Simulation summary

Crystal & System & Method & Remark & Result \\
\hline
the reaction Mo((CH3)3CN)(N(CH3)2)* → Mo((CH3)3CN)* + N(CH3)2* on Mo/Si-terminated tetragonal MoSi2(110) & - & rev-vdW-DF2 & this method puts whole depositions too far uphill & ΔE_rxn (species adsorbed separately) 1.17 eV \\
low-density a-InGaZnO4 (ρ = 4.75 g/cm³) & O atom (bonded to 2 In, 1 Ga and 1 Zn; 3.62 Å from the defect) at an O vacancy (charge +2; the missing O was bonded to 3 In and 1 Ga; nearest metals In at 2.0 Å, In at 2.2 Å, Ga at 2.4 Å, In at 2.8 Å and Zn at 3.6 Å) & HSE06 on r2SCAN geometries & such values missed their lab check; a learned potential made the glass; includes a lasting rearrangement of the glass & ¹⁷O quadrupolar coupling constant C_Q 3.07 MHz \\
the reaction (CH3)2NNH2* → N(CH3)2* + NH2* on Rh(111) precovered with 1.9 (MeCp) per nm² & 1.57 nm² cell & harmonic transition-state theory on RPBE//rev-vdW-DF2 & any barrier to entering the layer is left out; may be too fast, as any rise to the separated fragments isn't counted & log10(sr) at 300 °C, with sr the reactive sticking coefficient without blocking by the layer -11.1 \\
bare Pt(111) surface & surface Pt atom (bonded to 9 Pt, and to C and 2 Co of the adsorbate; 0.2 Å above the adsorbate-free surface's top heavy atom) beside the adsorbed product of the step CCTBA → CO* + C11H10Co2O5* (CCTBA dissociates at its Co-C bond), surface coverage 0.94 nm⁻² & PBEsol ΔSCF on r2SCAN+rVV10 geometries & its lab check passed, but had no case like this; the program warned about the relaxation's electronic state; the product may have lower forms & BE(Pt 4f7/2) relative to the Fermi edge with single-line experimental calibration 71.58 eV; Pt 4f7/2 chemical shift referenced to the substrate's own Pt 4f7/2 line 0.51 eV \\